Compound, Space group, System, Functional, Result
K2PdCl4, P4/mmm, -, HSE06@PBE, theoretical gap between filled and empty levels 2.986 eV
ordered AlP0.5As0.5, "R3m, rhombohedral", "neutral Al-on-As antisite defect, +1.2% biaxial strain in the (0001) plane (cubic {111}), 28-atom supercell", PBEsol0, theoretical gap between filled and empty levels 1.222 eV; net spin moment of the cell 2 μB; largest spin moment on one atom 0.168 μB
Li6SbBi, R-3m, "neutral Li vacancy (next to 1 Bi, 10 Li and 3 Sb), under -0.5% of biaxial strain in the (0001) plane ({111} on the underlying cubic axes), 32-atom cell", B3LYP, theoretical gap between filled and empty levels 0.000 eV
In3As2Sb, P3m1, "Ge substituting for Sb, 1 in 4", GGA-PBEsol, theoretical gap between filled and empty levels 0.000 eV
niobium phosphide (NbP), "Imm2, orthorhombic", "substitutional Sn impurity at the P site (site 1 of 2), -3% biaxial strain in the (100) plane, 1/18 doping", rSCAN, theoretical gap between filled and empty levels 0.000 eV
ordered Ga0.5Al0.5As0.375Sb0.625, "P1, triclinic", "substitutional Hg impurity at the Ga site (site 1 of 4), 1 of 8 replaced", GGA-PBE, theoretical gap between filled and empty levels 0.000 eV
ordered CoSi0.25Ge0.75, "R3, rhombohedral", "substitutional Sb impurity at the Si site, 1 of 4 replaced", LDA, theoretical gap between filled and empty levels 0.000 eV
ordered Ge0.625Si0.375, "P3m1, trigonal", "neutral Ge vacancy (site 3 of 5), periodic cell with 32 atoms", GGA-PBE, theoretical gap between filled and empty levels 0.000 eV
Sb4SeTe5, P-1, "neutral Sb interstitial, 30-atom cell", PBE+D3(BJ), theoretical gap between filled and empty levels 0.000 eV
In2CS, "P3m1, trigonal", with +1% equibiaxial strain parallel to (0001) in the ordered crystal's frame, r²SCAN, theoretical gap between filled and empty levels 0.000 eV
GaBP2, "P-4m2, tetragonal", "substitutional Cd impurity at the Ga site, dopant: Cd, 12.5%", vdW-DF-C09, theoretical gap between filled and empty levels 0.000 eV
AlN, -, "Ge substituting for Al in a sheet, 1 in 16", HSE, theoretical gap between filled and empty levels 0.000 eV